Computed values

LiNaSiH$_6$ [F-43m, cubic], (110)-oriented surface, 10.0 Å film by rSCAN (remark: doubtful: it includes the strain energy of another functional's geometry) => specific surface energy 0.41 J/m2
sodium indium cobalt oxide (Na$_3$In$_2$CoO$_6$) [C2/m, monoclinic], (010)-oriented surface, 14.1 Å film by MACE-MPA-0 (machine-learned potential) => specific surface energy 1.22 J/m2
barium silicide (BaSi$_2$) [P6/mmm, hexagonal], (11-20)-oriented surface, 6.1 Å film by PBEsol => specific surface energy 0.61 J/m2
scheelite NbLaO$_4$, (001)-oriented surface, 11.7 Å film by r2SCAN (remark: doubtful: it includes the strain energy of another functional's geometry) => specific surface energy 0.81 J/m2
PtSeTe [P-3m1, trigonal], (11-20)-oriented surface, 7.8 Å film by PBE => specific surface energy 0.70 J/m2
MgCd3Te4 [R3m], (11-20) surface, 11.5 Å film by PBEsol => specific surface energy 0.30 J/m2
Bi2OSe2 [P4/nmm], (100) surface, 4.0 Å film by PBE (remark: doubtful: it includes the strain energy of another functional's geometry) => specific surface energy 0.21 J/m2
W2MoSi6 [C222], (001) surface, 13.2 Å film by PET-OMAD-S (machine-learned potential) => specific surface energy 1.89 J/m2
awaruite (FeNi$_3$), (111)-oriented surface, 4.1 Å film by EAM (force field) => specific surface energy 1.67 J/m2
NbTi intermetallic [Cmmm, orthorhombic], (100)-oriented surface, 8.1 Å film by PBEsol => specific surface energy 2.15 J/m2
ordered Hf$_{0.6}$Ti$_{0.4}$N [C2/m, monoclinic], (100)-oriented surface, 18.2 Å film by PET-MAD-S 1.6 (machine-learned potential) => specific surface energy 2.78 J/m2
beta-MnO2 [P42/mnm], (100) surface, 11.1 Å film by PBE (remark: not the ground state) => specific surface energy 0.85 J/m2
α-NiS [P63/mmc], (10-10) surface, 8.8 Å film by PET-OMat-S (machine-learned potential) => specific surface energy 0.44 J/m2
ordered Hg$_{0.5}$Zn$_{0.5}$O [P3m1, trigonal], (11-20)-oriented surface, 8.3 Å film by PBEsol => specific surface energy 0.37 J/m2
wurtzite-derived ZnSiN$_2$, (100)-oriented surface, 7.9 Å film by PET-OMat-S (machine-learned potential) => specific surface energy 1.82 J/m2
CeCo2Si2 [I4/mmm], (100) surface, 3.9 Å film by r2SCAN => specific surface energy 1.84 J/m2